First-principles data

1. Li2MnH4 (Fd-3m): HSE06 calculated minimum direct band gap 4.11 eV
2. RbBr5 (I4/mmm): r2SCAN+rVV10 calculated minimum direct band gap 1.76 eV
3. Mg2SeI2 (P-3m1): HSE06 calculated minimum direct band gap 3.82 eV
4. NaLuO2 (I4_1/amd): HSE06 calculated minimum direct band gap 5.83 eV
5. RaCuScSe2S (Cmcm): HSE06 calculated minimum direct band gap 1.89 eV, density 6.08 g/cm3
6. CsAuHg (P4/nmm): r2SCANh calculated minimum direct band gap 0.80 eV, density 8.22 g/cm3
7. Na2VSiO5 (P4/nmm): r²SCAN calculated minimum direct band gap 1.75 eV
8. RbPbCl3 (Pnma): HSE06 calculated minimum direct band gap 4.56 eV
9. PbSiAs2 (I-42d): r2SCAN+rVV10 calculated minimum direct band gap 0.26 eV
10. Mg3NiS4 (Pm-3m): r2SCAN+rVV10 calculated minimum direct band gap 1.71 eV
11. CaCoO3 (P2_1/c): r2SCAN+U calculated minimum direct band gap 0.31 eV
12. LiClO4 (I-42m): HSEsol calculated minimum direct band gap 8.92 eV, density 2.41 g/cm3, E_compound − E_competing phases 37 meV atom⁻¹; vs experiment: LiClO4 (orthorhombic, Pnma): density = 2.43 g/cm³ (293 K)